First-principles data

We ran DFT (PBEsol) on Ca replacing Zr in tetragonal BaO₃Zr (I4/mcm) (on 1 of 8 sublattice sites) (remark: doubtful: the moment doesn't fit the electron count, so bands are partly filled on this k-mesh) and found that its M_tot per cell is 1.627 μ_B and its maximum site-projected spin moment is 0.188 μ_B. When a neutral Yb vacancy in YbBO3 (R-3c) (40-atom cell) is calculated with mBJ (remark: 4f moments left out), the M_tot per cell is 3 μ_B and the maximum site-projected spin moment is 0.413 μ_B. When a neutral Ge vacancy (site 1 of 2) in TiGe3O8 (P2/m) (48-atom cell) is calculated with DFT-LDA (remark: doubtful: the moment doesn't fit the electron count, so bands are partly filled on this k-mesh), the M_tot per cell is 2.359 μ_B and the maximum site-projected spin moment is 0.531 μ_B. We ran rVV10 on a neutral Ge monovacancy in orthorhombic GeLa₂S₅ (Pbam) (calculated in a cell of 32 atoms) and found that its M_tot per cell is 0.059 μ_B and its maximum site-projected spin moment is 0.011 μ_B. When Ge replacing Bi (site 3 of 4) in triclinic Bi₄O₁₁Ta₂ (P1̄) (on 1 of 8 sublattice sites) is calculated with SCAN+rVV10, the M_tot per cell is 0.999 μ_B and the maximum site-projected spin moment is 0.356 μ_B. When Ru substituting for Gd in hexagonal Gd2O3 (P-3m1) (1 in 12) is calculated with r2SCAN meta-GGA, the M_tot per cell is 78 μ_B and the maximum site-projected spin moment is 6.757 μ_B. When a neutral Hf monovacancy (site 2 of 2) in tetragonal BaHf₃O₉Sr₂ (P4/mmm) (calculated in a cell of 30 atoms) is calculated with r2SCAN meta-GGA, the M_tot per cell is 4 μ_B and the maximum site-projected spin moment is 0.569 μ_B. When Cr substituting for Sn in Ag2CdSnSSe3 (Cm) (1 in 4) is calculated with r2SCAN+rVV10, the M_tot per cell is 2 μ_B and the maximum site-projected spin moment is 2.296 μ_B. When Rh replacing Cu in tetragonal BaCu₂O₂ (I4₁/amd) (on 1 of 12 sublattice sites) is calculated with DFT (PBEsol) (remark: doubtful: it relaxed to a cell whose proportions differ from the given one's by over 8%), the M_tot per cell is 1.333 μ_B and the maximum site-projected spin moment is 0.661 μ_B. When Ba replacing Cs in cubic Cl₆Cs₂Th (Fm3̄m) (on 1 of 8 sublattice sites) is calculated with r2SCAN+D3(BJ)-ATM, the M_tot per cell is 1 μ_B and the maximum site-projected spin moment is 0.203 μ_B. When W replacing U in tetragonal O₄UY (I4₁/amd) (on 1 of 4 sublattice sites) is calculated with DFT (PBEsol), the M_tot per cell is 4 μ_B and the maximum site-projected spin moment is 0.933 μ_B. When Ni substituting for Rh in a sheet of RhAlCl6 (1 in 4) is calculated with GAM, the M_tot per cell is 1 μ_B and the maximum site-projected spin moment is 0.995 μ_B.